First-principles data

DFT (PBEsol) predicts that Fe3AuAlB7 (space group #6) has a mean distance between the iron site and the 8 closest atoms of 2.094 Å.
DFT (PBE) gives FeMn3Te4 (space group #12) a mean distance between the iron site and the 8 closest atoms of 2.871 Å.